Computed values

Q: What does PBE0-D3(BJ) give for the gas-phase reaction Fe(PF3)3 → Fe(PF3)2 + PF3?
A: The Fe-P bond length to the leaving ligand in the reactant is 2.117 angstrom, the sum of Wiberg-Mayer bond orders to the leaving ligand is 0.76, the relaxed stretching force constant of the bond being broken is 190 N/m, the atoms-in-molecules (AIM) charge on the leaving ligand in the reactant is -0.12 e and the bond snapping energy (electronic, unrelaxed fragments) is 169 kJ/mol.